Computed values

| Formula | Space group | System | Theory | Remark | Result |
|---|---|---|---|---|---|
| Si | Fd-3m | Si-site O impurity at the Frank partial bounding an extrinsic stacking fault, Burgers vector 1/3⟨111⟩, line along ⟨110⟩, fault plane (111), core structure: 5/7 ring, with every atom fourfold, one defect per 15.4 Å of line | r²SCAN | - | nearest-neighbor distance of O in bulk, q = 0 1.69 Å; Löwdin atomic charge on O in the bulk (q = 0) -0.78 e; relaxation volume in the bulk, charge state 0 -13.0 Å³ |
| Nb | Im-3m | O_i at the pure edge dislocation, b = (1/2)⟨111⟩,, b = 1/2⟨111⟩, line direction ⟨112⟩, slip plane (110), defect spacing of 8.0 Å along the line | GGA-PBEsol | - | shortest bond length of O at the dislocation core 2.12 Å; Löwdin Q(O), core site -0.54 e; distance of the lowest-energy site from the dislocation core centre 2.3 Å; ΔV/V (Voronoi) of its most favorable site in the clean core 3.2 % |
| SiC | F-43m | interstitial O at the core of the pure-edge Lomer dislocation with Si core atoms, Burgers vector 1/2⟨110⟩, line along ⟨110⟩, glide plane (001), core structure: 5/7 ring, one defect per 12.3 Å of line | r²SCAN | the crystal between the cell's cores is strongly sheared | nearest-neighbor distance of O in bulk, q = 0 1.40 Å; Löwdin atomic charge on O in the bulk (q = 0) -0.58 e; relaxation volume in the bulk, charge state 0 10.3 Å³ |